HSE predicts that Li2CaThTe4 (space group P2/m) has a computed least direct gap of 1.51 eV, a computed band gap with spin-orbit coupling of 1.30 eV and a computed least direct gap with spin-orbit coupling of 1.30 eV.